Calculations on 4H-SiC, doped with 10^16.2 cm⁻³ Al, grown at 2200 °C with anion share 0.9 and 10^−4 bar of hydrogen, annealed at 1250 °C with VASP (PBEsol with hybrid band edges) (remark: hydrogen from H2 or its compound with the anion, whichever gives it the lower chemical potential) yield a log10 of the holes per cm³ of 14.39, an acceptor level of 0.354 eV, a log10 of the solubility per cm³ of 20.34 and a supersaturation of -2.63 eV.